DFT results

| formula | symmetry | case | theory | remark | result |
|---|---|---|---|---|---|
| monoclinic HfO2 | P21/c | interstitial O next to interstitial O, charge -1, spin 1/2, about C1 symmetry, nucleus: O with 1 O at 1.46 Å and 3 Hf at 2.17 to 2.79 Å, part of the defect, 4.48 Å from the atom with the most spin | PBEsol on HSE06 geometries | this charge is never the stable one | isotropic ¹⁷O HFCC 0.10 MHz; anisotropic ¹⁷O hyperfine coupling constant b (A∥ = a + 2b) -0.18 MHz; CQ(¹⁷O) -17.6 MHz; spin density integrated over the atom's Voronoi cell 0.001 electrons |
| alpha-quartz silica | P3_221, No. 154 | O self-interstitial paired with the O self-interstitial, charge -1, spin 1/2, about C1 symmetry, nucleus: O with 1 O at 1.31 Å and 1 Si at 1.97 Å, part of the defect, 1.31 Å from the atom with the most spin | DFT-HSE06 | - | isotropic ¹⁷O HFCC -40.4 MHz; anisotropic ¹⁷O hyperfine coupling constant b (A∥ = a + 2b) -78.9 MHz; CQ(¹⁷O) -13.6 MHz; ηQ 0.85; spin density integrated over the atom's Voronoi cell 0.443 electrons; atomic s spin population ρs (PAW sphere) 0.007 electrons |